4Hb-Se$_2$Ta (P6$_3$/mmc); MS-PBEl; density of states within about 0.4 eV of the Fermi level: 0.532 states/eV per atom
hexagonal ordered VW$_{0.5}$Mo$_{0.5}$S$_4$ (P$\bar{6}$m2); rVV10; density of states within about 0.4 eV of the Fermi level: 0.259 states/eV per atom; spin polarisation near the Fermi level: -37.24 %; largest spin moment on one atom: 0.764 μB
cubic MgNi$_4$Sb (F$\bar{4}$3m), point defect Ag$_\text{Mg}$, substituted fraction x = 1/4; r2SCAN; density of states within about 0.4 eV of the Fermi level: 0.963 states/eV per atom
cubic CHfRu$_3$ (Pm$\bar{3}$m), point defect Zr$_\text{Hf}$, substituted fraction x = 1/8; HSE06; density of states within about 0.4 eV of the Fermi level: 0.213 states/eV per atom
tetragonal ordered Mg$_{0.5}$Zn$_{0.5}$Sc (P4/mmm), point defect Sc$_\text{Mg}^{0}$, calculated in a cell of 32 atoms; PBEsol; density of states within about 0.4 eV of the Fermi level: 1.046 states/eV per atom
tetragonal NbRu$_6$Ta$_2$Ti$_3$ (I4/mmm), point defect V$_\text{Ru}^{0}$ (next to 2 Nb, 2 Ta and 4 Ti), calculated in a cell of 24 atoms; r2SCAN; density of states within about 0.4 eV of the Fermi level: 0.666 states/eV per atom
NiAs-type SnCu (P63/mmc); r2SCAN; density of states within about 0.4 eV of the Fermi level: 0.301 states/eV per atom
K2HfTaO6 (Fm-3m), La substituting for K, 1 in 8; HSE06; density of states within about 0.4 eV of the Fermi level: 0.246 states/eV per atom
Nb5Cr4Al (P4/mmm), neutral Cr vacancy (site 1 of 2), 40-atom cell; PBEsol; density of states within about 0.4 eV of the Fermi level: 0.956 states/eV per atom
Pt2B (P63/mmc), Ir substituting for Pt, 1 in 16; PBEsol; density of states within about 0.4 eV of the Fermi level: 0.501 states/eV per atom
ordered Hf$_{0.5}$Ti$_{0.5}$VSe$_4$, point defect Vac$_\text{Se}^{0}$ (next to 2 Hf and 1 V) in a sheet, calculated in a cell of 36 atoms; HSE06; density of states within about 0.4 eV of the Fermi level: 0.081 states/eV per atom; spin polarisation near the Fermi level: 53.11 %; largest spin moment on one atom: 1.686 μB
orthorhombic Sc$_3$Te$_4$ (Cmmm), point defect Cl$_\text{Te}$ (5-fold site), substituted fraction x = 1/16; HSE06; density of states within about 0.4 eV of the Fermi level: 0.347 states/eV per atom
trigonal Br$_8$Nb$_3$ (P$\bar{3}$m1); r²SCAN+D3(BJ)-ATM; density of states within about 0.4 eV of the Fermi level: 0.254 states/eV per atom
orthorhombic Ir$_4$Sb$_3$SnSr$_2$ (C222), point defect Cd$_\text{Sb}$ (5-fold site), substituted fraction x = 1/9; HISS; density of states within about 0.4 eV of the Fermi level: 0.360 states/eV per atom
tetragonal As$_4$CaLi$_2$Zr (P4mm); r2SCAN; density of states within about 0.4 eV of the Fermi level: 0.255 states/eV per atom
ScPdSi (Pnma); PBEsol; density of states within about 0.4 eV of the Fermi level: 0.635 states/eV per atom
monoclinic Mo$_2$Sb$_3$ (C2/m); r²SCAN+rVV10 (remark: doubtful: the average over energy may be far from the value at the Fermi level itself, and can even change the other way); density of states within about 0.4 eV of the Fermi level: 0.452 states/eV per atom
Mn2FePd3Ni6 (Amm2), neutral Mn vacancy (next to 7 Ni and 5 Pd), 24-atom cell; r²SCAN+rVV10; density of states within about 0.4 eV of the Fermi level: 0.656 states/eV per atom; spin polarisation near the Fermi level: -54.83 %; net spin moment of the cell: 28.05 μB; largest spin moment on one atom: 3.867 μB
orthorhombic CCo$_2$HfSi (Cmcm), point defect O$_\text{i}^{0}$, calculated in a cell of 30 atoms; HSE06; density of states within about 0.4 eV of the Fermi level: 0.470 states/eV per atom
orthorhombic CoMo$_2$Rh$_5$ (Amm2), point defect O$_\text{i}^{0}$, calculated in a cell of 32 atoms; HSE03; density of states within about 0.4 eV of the Fermi level: 0.501 states/eV per atom; spin polarisation near the Fermi level: 4.24 %; net spin moment of the cell: 9.792 μB; largest spin moment on one atom: 2.222 μB
hexagonal PRuY (P$\bar{6}$2m), point defect Co$_\text{Ru}$, substituted fraction x = 1/9; PBEsol; density of states within about 0.4 eV of the Fermi level: 0.389 states/eV per atom
tetragonal Cu$_2$RhSc (P4/mmm); r2SCAN; density of states within about 0.4 eV of the Fermi level: 0.205 states/eV per atom
monoclinic Ge$_2$Pt$_4$Sr$_3$ (C2/m), point defect Ba$_\text{Sr}$ (12-fold site), substituted fraction x = 1/9; PBEsol; density of states within about 0.4 eV of the Fermi level: 0.434 states/eV per atom
rhombohedral Ga$_4$Pd$_3$Pt (R3); r2SCAN; density of states within about 0.4 eV of the Fermi level: 0.249 states/eV per atom
monoclinic AsSc$_3$Te$_3$ (P2$_1$/m); PBEsol; density of states within about 0.4 eV of the Fermi level: 0.256 states/eV per atom
tetragonal Ge$_4$Ir$_3$La$_2$Rh (P$\bar{4}$m2); HSE06; density of states within about 0.4 eV of the Fermi level: 0.416 states/eV per atom
corundum-type O$_3$Ti$_2$, point defect Sn$_\text{Ti}$, substituted fraction x = 1/16; HISS; density of states within about 0.4 eV of the Fermi level: 0.075 states/eV per atom
AgCuAl6 (Fm-3m), Co substituting for Cu, 1 in 4; HSE12; density of states within about 0.4 eV of the Fermi level: 0.320 states/eV per atom
inverse Heusler CoMn$_2$Si (F$\bar{4}$3m); PBEsol; density of states within about 0.4 eV of the Fermi level: 0.716 states/eV per atom; spin polarisation near the Fermi level: 70.00 %; largest spin moment on one atom: 2.495 μB; magnetocrystalline anisotropy (positive for an easy axis): 0.000 meV/atom; magnetocrystalline anisotropy per volume (positive for an easy axis): 0.000 MJ/m³; orbital moment of the most magnetic element: 0.012 μB
rhombohedral AsLa$_2$Te (R$\bar{3}$m), point defect V$_\text{As}^{0}$, calculated in a cell of 28 atoms; r²SCAN+D3(BJ)-ATM; density of states within about 0.4 eV of the Fermi level: 0.477 states/eV per atom
SrLaPd2As2 (Imm2); optPBE-vdW; density of states within about 0.4 eV of the Fermi level: 0.418 states/eV per atom
tetragonal CuNb$_2$Ti (P4mm), vanadium-on-Ti substitution, substituted fraction x = 1/8; PBEsol; density of states within about 0.4 eV of the Fermi level: 1.000 states/eV per atom